Computed values

formula	symmetry	system	functional	remark	result
GaN (wurtzite), Ca content 8.33% and Sn content 8.33% of cation sites	-	stress-free, one quasi-random Ga40Ca4Sn4N48 cell, uniform polarization reversal through the layered hexagonal structure	PBEsol	the same calculation in r2SCAN+rVV10 missed its lab check; real films switch at far lower fields	theoretical intrinsic coercivity from the steepest slope of the polarization-reversal path, forward 34.2 MV/cm; backward-switching intrinsic Ec, from the steepest gradient of the energy–polarization path 32.3 MV/cm
Si(CH3)3 on the (101) face of Al/Cu-terminated θ-CuAl2	-	-	rev-vdW-DF2	this method missed its lab check	energy of formation from CH4(g), SiH4(g) and H2(g) 0.26 eV
3C-SiC	F-43m	S_C, charge +1, 1 unpaired electron, no free-carrier scattering, 1e20 defects/cm³	PBEsol (partly with r2SCAN force constants) + T-matrix and Boltzmann transport	the same calculation in r2SCAN missed its lab check on dopants that give free carriers; the defect's scattering is probably a little low; leaves out scattering by the defect's spin or reorientation; may not be converged in the phonon mesh	lattice thermal conductivity at room temperature with defect scattering from force-constant changes only 325 W m-1 K-1
ferroelectric LiTaO3	R3c	Ag on Li's site	DD-RSH-CAM	less sure for a partly filled d or f shell; a charge may not be stable	trap level Et − Ev (2+/+) 2.10 eV; trap depth Ec − Et (2+/+) 4.45 eV; trap level Et − Ev (+/0) 2.25 eV; trap depth Ec − Et (+/0) 4.29 eV
amorphous GaZnO_x (Ga/Zn = 1/1)	-	Zn atom (bonded to 5 O; 3.00 Å from the defect) at interstitial H (charge -1; as H on metal; nearest metals Ga at 1.6 Å, Zn at 2.2 Å, Ga at 2.5 Å, Zn at 2.9 Å and Zn at 3.0 Å)	LAK on r2SCAN geometries	such values missed their lab check; a learned potential made the glass; usually not the lowest form at this charge	⁶⁷Zn quadrupolar coupling constant C_Q -17.0 MHz
amorphous InGaO_x (In/Ga = 3/1)	-	In atom (bonded to 6 O at 2.14 to 2.32 Å), defect-free, quenched sample 6	LAK on r2SCAN geometries	such values missed their lab check, which had only other elements; a learned potential made the glass	¹¹⁵In C_Q 126 MHz
surface-fluorinated β-Ga2O3(010), 11.6 F nm⁻²	-	ligand transfer F* + AlCl3 → Cl* + AlFCl2, which hands Cl to a top Ga atom (originally bonded to 3 F and 2 O), 1.37 nm² cell	r2SCAN+rVV10	this method missed its lab check on barriers; a higher saddle may lie on the way; a more strongly bound state lies off this path; the surface is metastable, as it has a lower form	overall barrier including desorption (largest rise from any state to a later one) 2.09 eV
Ti5 cluster on Ag(111)	-	lowest form found, unreacted with the surface	RPBE	the same calculation in r2SCAN+rVV10 missed its lab check	cluster binding energy per atom vs. separated adatoms on the surface (positive = bound) 1.24 eV; reaction energy for cluster(N) → cluster(N−1) + isolated adatom, all adsorbed 1.83 eV; per-atom energy with the bulk metal as zero 1.43 eV; Eb = (E_slab + n E_atom − E_cluster/slab)/n 3.39 eV; energy to split into supported clusters of 3 and 2 atoms 1.90 eV
interstitial Mo in amorphous TiSi2O6	-	charge +2, Fermi level at mid-gap, mean over cells' lowest sites	r2SCAN	not checked against measurements; a learned potential made the glass	solution energy relative to bulk Mo 0.85 eV; formation energy with μ_Mo set to the energy of an isolated Mo atom -4.77 eV
Ni(CH2CHCH2)2* → Ni(CH2CHCH2)(CH2CCH2)* + H* on the Si-terminated NiSi2(111) surface with 5.2 CH3/nm² preadsorbed	-	1.15 nm² cell	optB88-vdW//rev-vdW-DF2	the same calculation in rev-vdW-DF2 missed its lab check on clean surfaces' barriers; the surface itself rearranges; it binds differently on the clean surface	change in apparent activation energy relative to the clean surface, both measured from the gas phase 1.49 eV
TiSi	Pnma	interstitial helium (He_i) diffusion, at the highest saddle for diffusion along [010], He next to 2 Ti and 2 Si	r2SCAN	-	net Bader charge of helium -0.16 e; He Bader volume 4.1 Å3
interstitial hydrogen in amorphous indium zinc oxide (In:Zn = 5:1)	-	174-atom sample no. 4	DD-PBE0 + transition-state theory with r2SCAN prefactors	a learned potential made the glass; the activation energy is too high, to judge by measurements	log10 of the diffusion pre-exponential factor D0 in cm²/s, charge state +1, 100 to 400 °C -2.2
rutile SnO2	P42/mnm	Zn on Sn's site, charge 0, spin 1, about C2v symmetry, nucleus: Sn with 6 O at 2.01 to 2.14 Å, 2.14 Å from the atom with the most spin, mean of 2 alike	DD-PBE0 on HSE06 geometries	a lower, rearranged state exists	net spin within the atom's Voronoi cell -0.006 electrons
RhCl3/Rh(100)	-	-	RPBE//rev-vdW-DF2	the same calculation in rev-vdW-DF2 missed its lab check on binding energies; a pose with a barely broken bond is lower; some starts fell apart, so it may be short-lived	free energy of adsorption with harmonic vibrational contributions at 200 °C and 10 Pa -2.03 eV; free energy of adsorption with harmonic vibrational contributions at 300 °C and 10 Pa -1.73 eV; free energy of adsorption with harmonic vibrational contributions at 400 °C and 10 Pa -1.44 eV
a-In–Ga–Zn–O with cation ratio In:Ga:Zn = 1:3:6	-	O atom (bonded to 1 In, 1 Ga and 1 Zn at 1.85 to 2.01 Å), defect-free, quenched sample 7	LAK on r2SCAN geometries	such values missed their lab check; a learned potential made the glass	¹⁷O NMR quadrupolar coupling parameter C_Q 4.66 MHz
Ti on the Mo site at the (114)[1-10] symmetric tilt grain boundary in C11b MoSi2	-	substituting for Mo 2.6 Å from the boundary plane, one solute atom per 0.81 nm²	r2SCAN	not checked against measurements	segregation energy from substitutional solution in the MoSi2 bulk (negative when the solute is bound) -0.16 eV
RuSi	Pm-3m	K_Ru, rich limits set by the pure elements or spontaneous vacancies, ignoring other compounds	RPBE on r2SCAN geometries	not checked against measurements; may not be converged with the cell's size	solution energy of K under Ru-rich conditions, relative to bulk K 6.90 eV; solution energy of K under Si-rich conditions, relative to bulk K 6.43 eV
gas-phase abstraction Ti(CH3CH(CH3)O)4 + H → Ti(CH3CH(CH2)O)(CH3CH(CH3)O)3 + H2	-	-	PBE0-D3(BJ)//ωB97X-D3(BJ)	the same calculation in ωB97M-V missed its lab check on activation energies	enthalpy of the doublet transition state relative to the separated reactants at 298 K 26.1 kJ mol⁻¹
orthorhombic (Pca2_1) ZrO2(001) ferroelectric capacitor with Mo(110) electrodes at zero bias	-	8 cation planes thick, bcc Mo strained to fit the film, abrupt single-domain model, polarization counted from cubic fluorite, polarized from bottom to top, with one O moved from the film's outermost layer into the electrode at the bottom interface, one per 80 Å², neutral cell, planes counted from the interface that the polarization points away from	r2SCAN+rVV10	not checked against measurements	layer-resolved defect-induced band shift vs. EF (cation layer 7) 0.00 eV; layer-resolved defect-induced band shift vs. EF (cation layer 8) -0.01 eV
α-cristobalite SiO2(101) with 4.9 single silanols per nm²	-	band of the Ru-O stretch of O bonded to C and Ru (mixed with the skeletal bend at Ru bonded to four O; one mode per cell) at the reacting site after the step O-Ru(C5H5)* + HCOOH → O-Ru(O2CH)* + CpH (earlier: RuCp2 binds at O-H and loses Cp as CpH), 1.6 nm² cell	r2SCAN+rVV10	such values missed their lab check in r2SCAN+rVV10; the product may have lower forms; less sure, as it couples to atoms that were held	harmonic vibrational frequency 407 cm-1; harmonic frequency ω of the deuterated analog (D for H) 400 cm-1
Ti_Hf at the (011) twin boundary in monoclinic HfO2	-	substituting for Hf 0.4 Å from the boundary plane, charge 0, one solute atom per 1.13 nm²	r2SCAN	not checked against measurements	segregation energy from substitutional solution in the HfO2 bulk (negative when the solute is bound) -0.34 eV
ordered Hf0.5Zr0.5O2	Pc	Ti_Hf-Sr_Hf associate, polar orthorhombic phase, Hf and Zr in alternate (001) planes, charge -1, spin 1/2, about C1 symmetry, nucleus: Sr with 8 O at 2.33 to 3.02 Å, part of the defect, 2.33 Å from the atom with the most spin	HSE06	this charge is never the stable one; the isotropic part lacks core polarization	isotropic HFC of ⁸⁷Sr -19.4 MHz; ⁸⁷Sr anisotropic hyperfine coupling b (A∥ = a + 2b) -6.75 MHz
protolytic elimination of HCl from Al(CH3O)Cl2 + CH3OH to form Al(CH3O)2Cl in the gas phase	-	-	collision-limit rate theory on PBE0-D3(BJ)//ωB97X-D3(BJ)	the same calculation in ωB97M-V missed its lab check on rates; no saddle was found, and the real rate may be far lower; the pair may be trapped as a complex	log10 of an upper limit on the rate constant (cm³ molecule⁻¹ s⁻¹) at 100 °C in the high-pressure limit -14.0; log10 of an upper limit on the rate constant (cm³ molecule⁻¹ s⁻¹) at 200 °C in the high-pressure limit -13.3; log10 of an upper limit on the rate constant (cm³ molecule⁻¹ s⁻¹) at 300 °C in the high-pressure limit -12.8; log10 of an upper limit on the rate constant (cm³ molecule⁻¹ s⁻¹) at 400 °C in the high-pressure limit -12.5
alpha-GaN	-	v_Ga-Mg_Ga associate, net spin 2 μB at charge -2 and 1 μB at charge -3	HISS + one-dimensional multiphonon theory with HSE06 coupling	the pair isn't bound at some charges; such values missed their lab check badly, and real capture can be far faster	electron trapping cross-section at room temperature, direct multiphonon mechanism, trap charge -2 before capture 1.1e-21 cm²